DFT results

CoMo₂Nb₃ (#123)
functional: HSE
volume: 15.7 Å³/atom

ZnMg₂CdSeTe₃ (#38)
functional: GGA-PBEsol
volume: 30.4 Å³/atom

NiNdSi₃ (#107)
functional: GGA-PBEsol
volume: 15.8 Å³/atom

PdPtRhZr (#47)
functional: mBEEF
volume: 15.4 Å³/atom